| Formula | Symmetry | Method | VB1–VB2 splitting [eV] |
|---|---|---|---|
| Rb4OBrCl | Cmcm, No. 63 | r²SCAN+rVV10 | 0.00 |